DFT results

Calculations on SnGeC2 (Cmmm, orthorhombic) with SevenNet-l3i5 (machine-learned potential) yield a mixing energy relative to GeC and SnC in the P42/mnm structure of 43.40 meV per atom.